Compound  Space group  Case  Method  Q_Hf (Bader, single atom at r = 4.5 Å from the defect centre) [e]
monoclinic HfO2  P21/c  In on Hf's site next to Mg on Hf's site, charge -1  r2SCAN meta-GGA  2.65